{"compound": "rhombohedral KO₃Br", "space_group": "R3m", "system": "(11-20) surface, 15.1-Å-thick slab", "method": "r2SCAN", "ionization energy [eV]": 6.69}
{"compound": "SnPtTe4", "space_group": "P2/m", "system": "neutral Te vacancy (next to 1 Pt and 2 Sn), 24-atom cell, from the pure elements", "method": "PBEsol", "formation energy [eV]": 1.32}
{"compound": "trigonal In₃Al₃SbP₂As₃", "space_group": "P31m", "system": "gallium dopant on an aluminum site (Ga_Al), 1 out of 9", "method": "PBE", "remark": "doubtful: it includes the strain energy of another functional's geometry", "substitution energy [eV]": 0.34}
{"compound": "rhombohedral VWCN", "space_group": "R3m", "system": "(11-20) surface, 4.5-Å-thick slab", "method": "PBE", "work function [eV]": 4.58}
{"compound": "tetragonal SrCaTi₂O₆", "space_group": "I-42m", "method": "r2SCAN+D3(BJ)-ATM", "remark": "doubtful: the cell and its end members may not have kept one structure", "energy of mixing from SrTiO3 and CaTiO3 in the I4/mcm structure [meV/atom]": 7.923}
{"compound": "VNiSi", "space_group": "F-43m", "system": "(110) surface, 3.8 Å film", "method": "AM05", "net magnetic moment [μB/atom]": 0.33}
{"compound": "α-LiGaO₂", "system": "(11-20) surface, 7.3-Å-thick slab", "method": "HSE06@PBE", "electron affinity [eV]": 3.02}
{"compound": "Ac3In", "space_group": "P63/mmc", "system": "neutral In vacancy, 24-atom cell", "method": "PBEsol", "density of states within about 0.4 eV of the Fermi level [states/eV per atom]": 1.255}